| Formula | Symmetry | Method | DOS near E_F (about ±0.2 eV) [states/eV per atom] | ⟨v_F⟩ [10⁵ m/s] |
|---|---|---|---|---|
| cubic YGa₃ | Pm3̄m, cubic | LDA | 0.396 | 7.574 |